First-principles data

compound	system	theory	remark	desorption energy of the gaseous product [eV]
α-cristobalite SiO<sub>2</sub>(101) with a single-silanol density of 4.9 nm⁻²	reaction O-AlMe2* + H2 → O-AlHMe* + CH4 (co-reactant's ligand exchange; following O-H* + AlMe3 → O-AlMe2* + CH4; the grafted Al is bonded to one O and one OH of the surface), periodic cell with a 1.63 nm² cross section	HSE06-D3(BJ)//r²SCAN+rVV10 with a ωB97M-V cluster correction	not checked against measurements; includes a rearrangement after desorption	-0.49